Calculated properties

Crystal	Space group	Method	Result
Ca2Pd4AgSn3	P-4m2	DFT-r2SCAN	Sn 5p PDOS per atom integrated over occupied states 3.0; DOS-weighted average of E − E_F over occupied Sn 5p states -2.88 eV
tetragonal YAuIn2	I4/mmm	DFT-r2SCAN	worst-axis ρ_0λ 26.7 ×10⁻¹⁶ Ω m²
K2MoOCl5	Pnma	r²SCAN+U+rVV10 shifted to the HSE06 gap	RI at 589 nm (along a) 1.97; refractive index at 589 nm for light polarized along b 1.96; refractive index for 589 nm light polarised parallel to the c-axis 1.96
Hf5C4O	C2/m	DFT-r2SCAN	lightness in the CIE L*a*b* color space 62; CIELAB a* (+ red, − green) 3; CIELAB b* (+ yellow, − blue) -2; CIELAB chroma C* 3
hexagonal Y2Ni3Ge	P63/mmc	DFT-r2SCAN	bare Drude plasma energy 2.94 eV; unscreened plasma energy (minimum over polarisation directions) 2.40 eV; energy of the lowest-lying plasmon 15.51 eV; solar absorptance of an opaque sample 42 %; visible light transmittance of a 10 nm film 22 %; width of the hyperbolic frequency range 0.00 eV
orthorhombic Ba3(BH4)3(BO3)	Cmc21	r²SCAN with spin–orbit coupling	valence-band spin-splitting energy 0.00 meV; spin-orbit-induced spin splitting in the conduction band 0.00 meV
tetragonal Li4TcH5	I4/m	DFT-r2SCAN	effective mass of electrons 0.85 m0
triclinic C16H22N2O20P4Zn3	P-1	r²SCAN+rVV10	electron effective mass at 5° from [1−11] 12 m0; electron effective mass at 11° from [111] 25 m0
CrSnTaO6	P-31c	r²SCAN+U	total magnetic moment per atom 0.0 Bohr magnetons per atom
C24H38Cu4I6N4O4	P-1	DFT-HSE06	calculated band gap E_g 2.7 eV
tetragonal Ba2Zn3GaSn4	P-4m2	DFT-r2SCAN	formation energy per atom -0.5 eV/atom
YNi(SO4)(OH)3	Pnma	r²SCAN+U	electron effective mass along a 43 m0